First-principles data

Formula  Space group  Theory  Shear modulus G [GPa]  Elastic modulus (E) [GPa]
Cs3AlO3  P21/c  r2SCAN+rVV10  12  31
Ta-W-Ru compound Ta4W3Ru  Pmmm  DFT-r2SCAN  115  301
Sn3WO6  R-3  DFT-r2SCAN  27  71
Bi5O2S5  C2/m  DFT-r2SCAN  17  46
2H-LiTaS2  -  r2SCAN+rVV10  68  165
rubidium indium tungsten oxide (RbInW2O8)  P-3m1  DFT-r2SCAN  18  46
Ag2BeGeO4  Pc  DFT-r2SCAN  31  86
lanthanum gallium oxide (La4Ga6O15)  Ima2  DFT-r2SCAN  51  135
copper(II) pyrovanadate  P-1  r2SCAN+U  40  103
double perovskite Ba2MgWO6  Fm-3m  r2SCAN+rVV10  86  215
hafnium niobium carbide (Hf2Nb2C3)  C2/m  DFT-r2SCAN  146  357
Fe6Ga2B  P-62m  DFT-r2SCAN  79  204